compound	space group	case	method	result
Heusler MnFe2Si	-	substitutional palladium impurity at the silicon site, on 1 of 8 sublattice sites	r2SCAN+rVV10	density of states within about 0.4 eV of the Fermi level 0.939 states/eV per atom; spin polarisation near the Fermi level -28.10 %; net spin moment of the cell 51.64 μB; largest spin moment on one atom 2.634 μB
BaCaCdAs2	Cmc21	(110) surface, 8.6 Å film	r2SCAN+D3(BJ)-ATM	electron affinity 2.03 eV